DFT results

MgCd3Te2SSe in Pm
functional: HSE06 hybrid DFT
remark: doubtful: it includes the strain energy of another functional's geometry
energy of mixing from MgCd3S3Se and MgCd3Te3Se in the Pm structure: 4.336 meV/atom